Computed values

| Crystal | Case | Method | Remark | Result |
|---|---|---|---|---|
| H loss from Si3H8* to give SiH3SiHSiH3* and H* on the Si-terminated (111) facet of CoSi2 already carrying 9.0 Cl adatoms per nm² | slab area 1.12 × 10⁻¹⁴ cm² per cell | harmonic transition-state theory on r²SCAN+rVV10//rev-vdW-DF2 | the same calculation in rev-vdW-DF2 missed its lab check on clean surfaces' barriers; the surface itself rearranges; the layer rearranges into a higher form than its reference, and a lower one may exist; may include a further rebuilding of the surface | lg(k_fwd/s⁻¹) at 200 °C -13.1; lg(k_fwd/s⁻¹) at 300 °C -8.9; lg(k_fwd/s⁻¹) at 400 °C -5.9; log10(k_rev/s⁻¹) at 300 °C, per site at unit coverages -0.2; decadic logarithm of the reactive sticking coefficient at 300 °C in the absence of blocking by the layer -22.3 |
| HI(ads) → H(ads) + I(ads) on Mo3Si(110) (Si termination) with 6.7 I nm⁻² preadsorbed | slab area 1.35 × 10⁻¹⁴ cm² per cell | harmonic transition-state theory on optB88-vdW//rev-vdW-DF2 | the same calculation in rev-vdW-DF2 missed its lab check on clean surfaces' barriers | lg(k_fwd/s⁻¹) at 200 °C 8.1; lg(k_fwd/s⁻¹) at 300 °C 8.9; lg(k_fwd/s⁻¹) at 400 °C 9.5; log10(k_rev/s⁻¹) at 300 °C, per site at unit coverages 9.2 |
| reaction MoCp(CO)2(NO)* → Mo(CO)2(NO)* + (Cp)* on Mo(110) precovered with 9.1 CO per nm² | slab area 1.75 × 10⁻¹⁴ cm² per cell | harmonic transition-state theory on optB88-vdW//rev-vdW-DF2 | the same calculation in rev-vdW-DF2 missed its lab check on clean surfaces' barriers; an adsorbed state may be short-lived; a lower path may have been missed; only an estimate, as no saddle converged; may be too fast, as any rise to the separated fragments isn't counted | lg(k_fwd/s⁻¹) at 200 °C -30.5; lg(k_fwd/s⁻¹) at 300 °C -22.2; lg(k_fwd/s⁻¹) at 400 °C -16.3 |
| reaction Cu(Me-amd)* → Cu* + Me-amd* on Al-terminated θ-CuAl2(001) precovered with 16.4 H per nm² | 1.46 nm² cell, Me-amd: N,N'-dimethylacetamidinate | harmonic transition-state theory on optB88-vdW//rev-vdW-DF2 | the same calculation in rev-vdW-DF2 missed its lab check on clean surfaces' barriers; the surface itself rearranges; the layer rearranges into a higher form than its reference, and a lower one may exist; an adsorbed state may be short-lived; it may split as it lands; the saddle has no imaginary mode on a rigid slab; the search may have missed a lower arrangement of the layer; may include a further rebuilding of the surface; may be too fast, as any rise to the separated fragments isn't counted | lg(k_fwd/s⁻¹) at 200 °C 9.4; lg(k_fwd/s⁻¹) at 300 °C 10.1; lg(k_fwd/s⁻¹) at 400 °C 10.5 |